(001) PbPd2Sm surface in Pmma, #51 by the study of adsorption in BEEF-vdW (on RPBE's structures) -> σ(E_ads) of CH3 from the BEEF-vdW ensemble 0.30 eV